First-principles data

Task: estimate the DFT-r2SCAN result for a (001) thin film of WZrSi (approximately 8 Å thick, indexed in the ordered unit cell, with Hf on the outermost Zr sites).
Answer: E_vac − EF 4.35 eV

Task: estimate the DFT-r2SCAN result for a (110) thin film of RhMnZr₂ (~11 Å thick, outermost Mn replaced by Ti) (remark: doubtful).
Answer: E_vac − EF 4.03 eV

Q: What does DFT-PBEsol give for the (11-20) facet of BiIn₂Ni₂ (P3m1) (8.8 Å thick)?
A: The E_vac − EF is 4.16 eV.

Task: estimate the v2-sregTM result for the (100) facet of Y₂CaAs₂ (P4/mbm) (3.9 Å thick).
Answer: E_vac − EF 3.29 eV

Q: What does SG4 give for the (11-20) facet of Cu₂LaSrSb₂ (P-3m1) (4.4 Å thick)?
A: The E_vac − EF is 3.07 eV.

Task: estimate the DFT-r2SCAN result for a (100) thin film of CuRhSr₂O₆ (~10 Å thick, outermost O replaced by S) (remark: doubtful).
Answer: E_vac − EF 5.92 eV

Q: What does DFT-HSE06 give for the (101) facet of SnAlMg₄ (P4/mmm) (3.9 Å thick) (remark: doubtful)?
A: The E_vac − EF is 3.73 eV.

Q: What does DFT-r2SCAN give for the (110) facet of Ag₄NiSc₅ (P4/mmm) (4.6 Å thick)?
A: The E_vac − EF is 3.42 eV.

Task: estimate the DFT-PBEsol result for the (100) surface of Ba3Pd2Ga2 (Immm) (6.5 Å film).
Answer: E_vac − EF 2.76 eV

Q: What does DFT-PBEsol give for the (001) facet of Ti₆CO₂ (Pnnm) (4.4 Å thick)?
A: The E_vac − EF is 3.32 eV.

Task: estimate the HSE03+SOC result for a (110) thin film of LaMg₈ (approximately 14 Å thick, {100} in cubic notation).
Answer: E_vac − EF 3.39 eV

Q: What does DFT-r2SCAN give for the (100) facet of Zn₄Rh₂Y (P4₂/mnm) (14.7 Å thick)?
A: The E_vac − EF is 4.11 eV.